First-principles data

At the DFT-PBE level, GaAl3P2Sb2 (#160) shows a formation energy of -0.27 eV atom⁻¹.
At the PET-OMAD-S (machine-learned potential) level, Ga7As2P2Sb3 (#1) shows a formation energy of -0.23 eV atom⁻¹.
According to LAK, Hf2SnSiO8 (#119) has a formation energy of -3.10 eV atom⁻¹.
At the PBE+D3(BJ) level, WMo3S8 (#6) shows a formation energy of -0.99 eV atom⁻¹.
At the PW91 level, La3Ga (Pm-3m) (remark: doubtful: it includes the strain energy of another functional's geometry) shows a formation energy of -0.27 eV atom⁻¹.
At the MACE-MPA-0 (machine-learned potential) level, CuSnO2 (#99) (remark: doubtful: it includes the strain energy of another functional's geometry) shows a formation energy of -0.95 eV atom⁻¹.
According to DFT-PBE, MoIr3 (#221) (remark: doubtful: it includes the strain energy of another functional's geometry) has a formation energy of -0.26 eV atom⁻¹.
According to DFT-r2SCAN, Ga2BP3 (#6) (remark: doubtful: it includes the strain energy of another functional's geometry) has a formation energy of -0.30 eV atom⁻¹.
According to SCAN, In4GaSb3As2 (#8) (remark: doubtful: it includes the strain energy of another functional's geometry) has a formation energy of -0.21 eV atom⁻¹.
According to DFT (LDA), potassium hexafluorobismuthate (KBiF6) (#206) has a formation energy of -2.22 eV atom⁻¹.
Experimentally, CrSi2 (P6422) has a formation enthalpy of -24 kcal/mol (C40). At the DFT-PBEsol level, C40 chromium disilicide (remark: doubtful: it includes the strain energy of another functional's geometry) shows a formation energy of -0.45 eV atom⁻¹.
According to r²SCAN+D3(BJ), SnSSe (P3m1) (remark: doubtful: it includes the strain energy of another functional's geometry) has a formation energy of -0.49 eV atom⁻¹.
At the PET-OMAD-S (machine-learned potential) level, HfZr (#164) shows a formation energy of 0.00 eV atom⁻¹.
According to DFT-PBE, TiIrO4 (#65) has a formation energy of -1.87 eV atom⁻¹.
According to DFT (LDA), W3MoS8 (#8) (remark: doubtful: it includes the strain energy of another functional's geometry) has a formation energy of -1.05 eV atom⁻¹.
At the DFT (LDA) level, Na2CdSnTe4 (#121) (remark: doubtful: it includes the strain energy of another functional's geometry) shows a formation energy of -0.48 eV atom⁻¹.